Formula, Symmetry, Case, Method, Remark, Result
β-phase ZrF₄(1̄11), -, "ligand transfer F* + Ga(CH3)3 → CH3* + GaF(CH3)2, which hands CH3 to a top Zr atom (originally bonded to 6 F), 1.80 nm² slab cell", r2SCAN+rVV10, this method missed its lab check on barriers; a higher saddle may lie on the way; a lower path may exist; a more strongly bound state lies off this path, overall activation barrier including product desorption (maximum energy increase from any state to a subsequent one) 1.74 eV
BF3 adsorbed on bare hexagonal La2O3(0001), -, "coverage 0.83 per nm², intact", r2SCAN+rVV10, not checked against measurements, E_ads (negative for stable adsorption) -2.63 eV
an interstitial H2 molecule in amorphous Ga-Zn oxide (Ga:Zn = 2:1), -, mean over sites beside voids, HISS + transition-state theory with r2SCAN prefactors, a learned potential made the glass; not checked against measurements, "log10 of the lowest-barrier hop rate per second for H₂ migration, charge 0, at 100 °C 2.0; log10 of the lowest-barrier hop rate per second for H₂ migration, charge 0, at 250 °C 4.8; log10 of the lowest-barrier hop rate per second for H₂ migration, charge 0, at 400 °C 6.4"
Al3Ir, P63/mmc, "free-standing 1.94 nm thick (10-10) film, 16 atomic layers, both faces Al-terminated, 300 K, current along [0001]", PBEsol on rescaled r2SCAN geometries, not checked against measurements; partly reconstructed from the ideal cut, ballistic electrical conductance per unit transverse length 4.82 G₀/nm; ballistic conductance per unit area 0.192 ×10¹⁵ S/m²; per-area ballistic conductance ratio (G/A)/(G/A)_bulk 0.491; σ/σ_bulk in the constant relaxation time approximation with τ = τ_bulk 0.348
orthorhombic yttrium silicide (YSi), "Cmcm, orthorhombic", "random vacancies on the Si sublattice, 6.2 per 100 lattice sites, i.e. 12% of the Si sublattice, ferromagnetic initialization", DFT (PBEsol), relaxed without spin, typical nearest-neighbor distance d(Si–Si) 2.48 Å; typical nearest-neighbor distance from Si to Y 2.91 Å; typical nearest-neighbor distance d(Y–Y) 3.51 Å
amorphous In-Ga-Zn-O (In:Ga:Zn = 3:2:1), -, "O atom (bonded to 1 In and 2 Ga at 1.81 to 2.09 Å), defect-free, melt-quenched sample 4", r2SCAN meta-GGA, such values missed their lab check; a learned potential made the glass, ¹⁷O quadrupole coupling constant (C_Q) 6.41 MHz; electric field gradient asymmetry parameter 0.42
GaF3(01-12) with one added GaF3 unit, -, "reaction Ga(OCH3)* + 2 F* → GaF2(OCH3)(g) at the added Ga atom (originally bonded to 6 F), 2.01 nm² cell", ωB97M-V//r2SCAN+rVV10, not checked against measurements; a state may be metastable, desorption energy of the volatile etch product 3.46 eV
hexagonal zinc oxide (ZnO), "P6₃mc, hexagonal", "aluminum on the zinc sublattice at a threading edge dislocation with b = 1/3⟨11-20⟩, Burgers vector 1/3⟨11-20⟩, line along [0001], glide plane (1-100), core structure: 8 ring, one defect per 10.4 Å of line", r2SCAN meta-GGA, this method missed its lab check in Si, "defect–dislocation interaction energy at defect charge q = +1, with attraction counted as positive 0.38 eV"
Mn-for-Mo substitution at the CSL interface of tetragonal MoSi₂(110) and WC-type TaN(0001) (Ta-terminated), -, "0.71 nm² of interface per solute atom, surface cell ratio 4:9, relative rotation 0.1°, residual TaN strain 2.8% / 2.5%", RPBE, "the same calculation in r2SCAN missed its lab check; an idealized interface, with no sites tried inside the TaN; the conductor would break within itself first", "Rice-Wang ΔW_sep per solute, solute retained on the cleaved TaN surface (< 0 embrittling) 1.47 eV"
AlSb (F-43m) with O on 6.25% of the Sb sites (1.1×10²¹ cm⁻³), -, "periodic array of neutral dopants, at the undoped r2SCAN+rVV10 lattice, site symmetry 3m, no spin-orbit coupling", HSE06 on r2SCAN geometries, not checked against measurements, L-valley offset from the conduction band edge in the undoped material 0.191 eV; Γ-valley offset from the conduction band edge in the undoped material 0.524 eV
α-tellurium dioxide, "P41212, no. 92", Au substituting for Te, HSE06 hybrid DFT, a further charge may be stable; the carriers may be the host's own; a charge may not be stable, lowest stable charge state -5 e
HCl-modified (1.7 nm⁻²) reconstructed a-InGaZnO₄ surface with OH, -, "recoil ejection of GaCl from the surface, single trajectory, recoil energy 9.045 eV, whole GaCl group kicked along the outward surface normal, 3 Ga–O bonds to the surface, group's Ga atom 1.71 Å below the topmost atom, 1.16 nm² cell, 0 K", r2SCAN molecular dynamics, "may be off, as the trajectory didn't conserve energy well; a learned potential made the glass", potential energy gain after 181.3 fs 6.44 eV; potential energy gain after 238.68 fs 6.54 eV; potential energy gain after 339.18 fs 6.41 eV; potential energy gain after 442.68 fs 6.64 eV
first transition state in aqueous cleavage of the Si-O bond of Si(OSiH₃)₂(OH)-OH (cluster model of SiO₂) by HF₂⁻ with NH₄⁺, -, "3 further explicit waters, etchant at 1 mol/L, its parts already together, associative path; at this point: Si-F forms", B3LYP-D4/C-PCM, -, internuclear distance of the scissile Si–O bond to the leaving group 1.665 Å; imag. freq. (abs. value) 139 cm-1; bond-forming Si–F distance 2.137 Å; angle between the incoming and leaving groups at the reaction center 81 deg
(100)-oriented MgO with a clean surface, -, "reaction Mg* + 2 HCl(g) + 2 PEt3(g) → Mg vacancy holding 2 H + MgCl2(PEt3)2(g) at a top Mg atom (originally bonded to 5 O), 1.41 nm² slab cell", rev-vdW-DF2//r2SCAN+rVV10, not checked against measurements, overall reaction energy per atom removed -1.10 eV
"GaN(101̄0) passivated by one OH on each outermost Ga and one H on each outermost N, after replacing 1.0 OH per nm² by Cl", -, 0.99 nm² slab cell, r2SCAN+rVV10, -, mean atoms-in-molecules (AIM) charge by Bader partitioning for added Cl with Ga coordination number 1 -0.64 e; average Cl–Ga bond length of added Cl bonded to 1 Ga 2.194 Å
a CuInP2S6-type monolayer of CuInP2Se6, -, "at -2% biaxial strain, uniform polarization reversal at fixed lattice, starting with the dipole pointing up, s is the path length over all atoms", r2SCAN+rVV10, not checked against measurements, electrostatic potential step ΔV at path length s = 0.36 Å (upper minus lower vacuum) 0.32 V; electrostatic potential step ΔV at path length s = 0.74 Å (upper minus lower vacuum) 0.21 V; electrostatic potential step ΔV at path length s = 1.05 Å (upper minus lower vacuum) 0.12 V; electrostatic potential step ΔV at path length s = 1.47 Å (upper minus lower vacuum) 0.01 V; electrostatic potential step ΔV at path length s = 1.69 Å (upper minus lower vacuum) 0.02 V; electrostatic potential step ΔV at path length s = 1.94 Å (upper minus lower vacuum) 0.00 V